First-principles data

DFT-r2SCAN gives Y5Sc5Si6 [Amm2] a magnetic moment of 0.04 μB per atom.
DFT-r2SCAN predicts that tetragonal LaCoRhSn₂ [P4/nmm] has a theoretical band gap of 0.00 eV.
r²SCAN shifted to the HSE06 gap predicts that monoclinic BaTi₂F₁₀ [C2/c] has a refractive index at 589 nm (at 13° from a) of 1.61, a refractive index at 589 nm (at 30° from c) of 1.65 and a refractive index at 589 nm (along b) of 1.65.
DFT-r2SCAN predicts that monoclinic Hf₂ZrPd₄Sb₄ [Pm] has a volume of 20.8 Å³ per atom.